Within rev-vdW-DF2, the band of the scissor of CH2 bonded to C and two Mo (one mode per cell) at the reacting site after the step Et* → CH2=CH2* + H* (earlier: Et is adsorbed alone) on bare Mo(110) surface (1.1 nm² cell) (remark: not checked against measurements; the product may have lower forms) is found to have a surface-normal component of the infrared intensity per cell of 2.1 km/mol.

the reaction CH4* → CH3* + H* on Ru/Si-terminated CsCl-type RuSi(110) precovered with 8.2 CH3 per nm² (0.97 nm² cell) was studied in rev-vdW-DF2 (remark: the barrier may be too high, as the path starts above the reactants' lowest state; the surface itself rearranges; the layer rearranges into a higher form than its reference, and a lower one may exist), where its d_TS(C-H), breaking bond equals 1.62 Å, its TS imaginary mode frequency with a frozen slab (absolute value) equals 800 1/cm, its net adsorbate charge at the transition state from Bader analysis equals -0.18 e and its ΔZPE‡ (forward) equals -0.08 eV.

A beryllium-on-gallium substitution in monoclinic gallium(III) oxide (tetrahedral Ga site, charge +1, no free-carrier scattering, 1e20 defects/cm³) was studied in HSE06 (partly with r2SCAN force constants) + T-matrix and Boltzmann transport (remark: the same calculation in r2SCAN missed its lab check on dopants that give free carriers; the defect's scattering is probably a little low; the longest shear waves are probably too slow), where its average defect scattering rate of 1 THz phonons from the force-constant difference alone equals 1.1 ns⁻¹.

A Ga atom (with a share of the trapped electrons; neighbours O at 1.93, 1.95 and 1.99 Å; nearest metal Zn at 2.51 Å; 1.77 Å from the defect) at an O vacancy with one H 3.9 Å away (charge -1; as H on metal; the missing O was bonded to 1 In, 2 Ga and 1 Zn; the metals nearest to the vacant site are Zn at 1.5 Å, Ga at 1.8 Å, Ga at 2.1 Å, Zn at 2.6 Å and In at 3.6 Å) in amorphous In-Ga-Zn oxide (In:Ga:Zn = 2:3:1) was studied in LAK ΔSCF on r2SCAN geometries (remark: not checked against measurements; a learned potential made the glass; metals trap two of the electrons, and in HSE06 such forms are almost never as stable as charge +1; without the cell's charged background, about 0.2 eV higher per unit of positive charge), where its E_B(Ga 2p) − ⟨E_B(Ga 2p, defect-free film)⟩ equals -1.01 eV.

The band of the O-H stretch of hydrogen-bonded OH bonded to two Hf (the highest in wavenumber of 3 such; one mode per cell) at the reacting site after the step O-H* + TaCl5 → O-TaCl4* + HCl on hydroxylated monoclinic HfO2(-111) slab carrying 2.3 bridging and 2.3 terminal OH groups per square nanometer (1.3 nm² cell) was studied in rev-vdW-DF2 (remark: such values missed their lab check in r2SCAN+rVV10; the product may have lower forms), where its harmonic normal-mode frequency equals 3264 1/cm.

Within r²SCAN, an O vacancy with added Se near the interface of amorphous SiO2 on amorphous InGaZnO4 (0.8 Å into the amorphous InGaZnO4 from interface 1) (remark: one site in one model; a lower structure may be missing; not checked against measurements) is found to have an energy required to remove the Se atom to a free neutral atom at fixed defect charge +2 of 1.66 eV, a dissociation energy for release of a free Se atom, E_F at midgap of a-InGaZnO4 of 1.66 eV and a detachment energy of selenium as a free atom when the Fermi level lies at the conduction band edge of amorphous InGaZnO4 of 2.63 eV.

Within r2SCAN on r2SCAN+rVV10 geometries, a surface O atom (bonded to 2 Zr, and to In of the adsorbate; level with the adsorbate-free surface's top heavy atom) beside intact adsorbed InMe3 on bare, unpassivated (-111) surface of the monoclinic polymorph of ZrO2 (coverage 0.75 per nm²) is found to have a ground-state Bader charge of O of -1.28 e and a Bader charge on O in the core-hole state, including the charge of the hole of -0.80 e.

Substitutional silicon paired with substitutional nitrogen in diamond-cubic germanium (at the measured lattice, charge -1, Cs symmetry, local vibrational mode: the 3rd highest of 5, mainly a stretch of Ge-Si) was studied in r²SCAN, where its KE(defect Si)/KE(mode) equals 0.77, its fraction of the mode's kinetic energy on a Ge atom 2.40 Å from the defect's Si atom equals 0.18 and its angle between ⟨111⟩ and the displacement of the defect Si atom equals 3 deg.